Computed values

[PBEsol] InLi₃O₂ [#166], at 7.5 gigapascals: lowest optical phonon at the zone centre (negative if imaginary) = -205.1 cm⁻¹
[PBE] MoAl2 [P4/mmm]: lowest optical phonon at the zone centre (negative if imaginary) = 153.9 cm⁻¹